Calculated properties

formula & symmetry & method & atomic volume [Å³/atom] \\
\hline
Cd4ZnSe2S3 & P1, #1 & Stillinger-Weber (force field) & 24.9 \\